DFT results

PET-OMat-S (machine-learned potential) gives Cs₆CdZnCl₁₀ (#121) a formation enthalpy of -1.90 eV atom⁻¹.